Computed values

r2SCAN predicts that PdRhCa3 (Fmmm, no. 69) has a Rh 4d electron count per atom (filled states) of 9.0, a centroid of the occupied Rh 4d PDOS (EF = 0) of -1.82 eV, a Pd 4d electron count per atom (filled states) of 9.7 and a centroid of the occupied Pd 4d PDOS (EF = 0) of -2.73 eV.